DFT results

Formula; Case; Theory; Result
WCl6 adsorbed on Si(100)-(2×1), with one Cl on each dimer atom; coverage 0.85 per nm², intact; r²SCAN+rVV10; "shortest non-bonded adsorbate Cl to surface Cl distance 3.50 Å; largest change in W-Cl bond length on adsorption 0.002 Å"
SiCl4 adsorbed on β-Si3N4(0001) with 6.0 Cl and 6.0 NH per nm²; coverage 0.67 per nm², intact; r²SCAN+rVV10; "shortest non-bonded adsorbate Cl to surface Cl distance 3.60 Å; largest change in Si-Cl bond length on adsorption 0.001 Å"
Si₂Cl₆ on the 2×1 reconstructed Ge(100) surface terminated by one Cl per dimer atom; molecular adsorption, coverage 0.78 nm⁻²; r²SCAN+rVV10; "shortest non-bonded adsorbate Cl to surface Cl distance 3.58 Å; maximum adsorption-induced Si–Si bond length change 0.033 Å; largest change in Si-Cl bond length on adsorption 0.005 Å"